Formula, System, Theory, Remark, Result
gaseous IrF2⁺, "quintet, cation of: iridium difluoride", PBE0-D3(BJ)//ωB97X-D3(BJ), "the triplet is spin-contaminated, so the true gap may differ much", electronic energy of the triplet relative to the quintet 0.38 eV
a-InGaZnO (In:Ga:Zn = 4:2:3), "In atom (bonded to 5 O; 3.63 Å from the defect) at interstitial H (charge +1; as a hydroxyl; nearest metals Zn at 2.4 Å, Zn at 2.5 Å, Zn at 2.6 Å, In at 2.8 Å and In at 3.6 Å)", r²SCAN, "not checked against measurements; a learned potential made the glass; includes a lasting rearrangement of the glass; without the cell's charged background, about 0.2 eV higher per unit of positive charge; with the core hole its sign may differ", initial-state In 1s binding-energy shift (relative to its element's mean in the defect-free film) 0.23 eV; initial-state In 1s binding-energy shift (relative to the same atom without the defect) 0.01 eV